Q: What does rVV10 give for Pd₅SnSe₂ (space group I4/mmm)?
A: The density of states within about 0.2 eV of the Fermi level is 0.455 states/eV per atom, the shear modulus (Hill average) is 30.31 GPa, the Young's modulus (Hill average) is 77.85 GPa, the elastic constant C11 is 117.5 GPa, the elastic constant C12 is 58.94 GPa and the elastic constant C13 is 42.17 GPa.

Task: estimate the r2SCAN-L result for an Ag-on-Al substitution (next to 10 Al and 2 Mo) in MoAl₅ (space group C2/c) (sublattice concentration 1/30).
Answer: density of states within about 0.4 eV of the Fermi level 0.212 states/eV per atom

Q: What does DFT (r2SCAN) give for a Sc-on-Zr substitution in Zr₂FeAl₃ (space group R-3m) (sublattice concentration 1/8)?
A: The lattice constant a is 5.282 Å, the lattice constant c is 12.67 Å, the mean distance from the doped site to its 16 nearest neighbours is 3.112 Å and the change in volume per atom is 0.036 %.

Task: estimate the hybrid DFT (HSE06) result for a Te-on-I substitution in Rb₃OI (space group Pm-3m) (sublattice concentration 1/7).
Answer: computed widest gap near the Fermi level 1.695 eV, computed gap between filled and empty levels 0.169 eV, net spin moment of the cell 1 μB and largest spin moment on one atom 0.525 μB

Q: What does DFT (r2SCAN) give for Hf substituting for Ba (20-fold site) in BaPt3 (space group C2/m) (1 in 9)?
A: The lattice constant a is 9.567 Å, the lattice constant b is 5.518 Å, the lattice constant c is 9.677 Å, the mean distance from the doped site to its 20 nearest neighbours is 3.376 Å and the change in volume per atom is -1.246 %.

Q: What does rVV10 give for a Cl-on-S substitution (3-fold site) in LiMn₃S₄F₂ (space group P-3m1) (sublattice concentration 1/12)?
A: The substitution energy is -0.50 eV.

Q: What does DFT (r2SCAN) give for a Pb-on-Sn substitution in La₃Sn₄Bi (space group I4/mcm) (sublattice concentration 1/16)?
A: The substitution energy is 0.14 eV.

Task: estimate the DFT (r2SCAN) result for Ti₄SnC₂P(11-20) surface (space group P-6m2) (4.7 Å thin film).
Answer: mean distance to the nearest neighbour 2.195 Å, distance between the film's outermost nuclei 3.891 Å and shortest distance between two atoms 1.987 Å